Calculated properties

| Compound | Symmetry | Functional | Result |
|---|---|---|---|
| Mn5Sb(PO4)6 | P1 | r2SCAN+U | mh* (11° from b*) 2.5 m_0; hole effective mass along a direction 12° from [101̄] 2.9 m_0; hole effective mass along a direction 11° from [101] 3.9 m_0 |
| AcYF₆ | P4₂/m | r2SCAN | basal-plane hole effective mass 6.5 m_0; hole effective mass along the c axis 9.6 m_0 |
| Bi₄Po₂O₉Br₂ | P4mm | r2SCAN+rVV10 | basal-plane hole effective mass 2.0 m_0; hole effective mass along the c axis 9.4 m_0 |
| NaAmC₂O₆ | Pmc2₁ | r2SCAN | hole effective mass along the a axis 18 m_0 |
| C₄H₁₈B₁₂ | C2/c | r2SCAN+rVV10 | hole effective mass along the b axis 3.8 m_0; valence-band hole effective mass at an angle of 3° to c 5.6 m_0 |
| Mo₂VSe₂S₄ | P3m1 | r2SCAN+rVV10 | basal-plane hole effective mass 0.82 m_0; hole effective mass along the c axis 4.5 m_0 |
| C₃H₆N₈Na₂O₄ | P1̄ | r2SCAN+rVV10 | hole effective mass along a direction 10° from [011] 7.1 m_0; hole effective mass along a direction 8° from [011̄] 28 m_0 |
| Pd₂CaF₈ | C2/m | r2SCAN | hole effective mass along the c axis 0.68 m_0; mh* (⊥ bc plane) 28 m_0; hole effective mass along the b axis 33 m_0 |